DFT results

[LDA] PtRhIn4 [P4/mmm], m/n superlattice, m = 1, n = 1: electronic DOS in a window of about ±0.4 eV centered on the Fermi energy = 0.462 states/eV per atom
[MGGAC] Ba2PtCuBiSb [P3m1], m/n superlattice, m = 2, n = 2 (remark: doubtful: the k-mesh, or the interpolation on it, may be too coarse): electronic DOS in a window of about ±0.4 eV centered on the Fermi energy = 0.356 states/eV per atom
[LDA] NbS2 [P63mc]: electronic DOS in a window of about ±0.4 eV centered on the Fermi energy = 0.531 states/eV per atom
[optB86b-vdW] Ba2Mg4CoPt [Amm2], m/n superlattice, m = 1, n = 1: electronic DOS in a window of about ±0.4 eV centered on the Fermi energy = 0.788 states/eV per atom, largest atomic spin magnetic moment = 0.003 μB
[r²SCAN] ZrPt2Ga [P63/mmc]: electronic DOS in a window of about ±0.4 eV centered on the Fermi energy = 0.411 states/eV per atom
[GGA-PBEsol] Nb4P2BN [P-6m2], 2 + 2 superlattice: electronic DOS in a window of about ±0.4 eV centered on the Fermi energy = 0.391 states/eV per atom
[GGA-PBEsol] ordered Hf1.5Zr1.5Ru2Ir [P4/mmm], m/n superlattice, m = 1, n = 1: electronic DOS in a window of about ±0.4 eV centered on the Fermi energy = 0.584 states/eV per atom, G_Hill = 74.43 GPa, Young's modulus (Voigt–Reuss–Hill average) = 199.5 GPa, C11 = 312.3 GPa, C12 = 159.8 GPa, C13 = 148.3 GPa
[HISS] MgZrCo2Ni2 [P-4m2], m/n superlattice, m = 2, n = 2 (remark: doubtful: the cells may be in different spin or electronic states, so their differences needn't come from the stated change): electronic DOS in a window of about ±0.4 eV centered on the Fermi energy = 0.334 states/eV per atom, spin polarization near EF = 5.22 %, largest atomic spin magnetic moment = 1.611 μB